| compound | case | theory | mean Cr–O distance to the ligand's sulphuryl O [Å] | mean chromium–oxygen distance for inner-sphere water ligands [Å] | number of solute–H···OH₂ hydrogen bonds to the outer waters | H-bond count with outer waters (solute as acceptor) |
|---|---|---|---|---|---|---|
| aqueous [Cr(SO4)2(H2O)4]⁻ ion | octahedral, quartet, ligand bound by 2 sulfuryl O; ligand, in any protonation state: sulfate | B3LYP-D4/C-PCM with 12 explicit outer waters | 1.957 | 2.009 | 5 | 8 |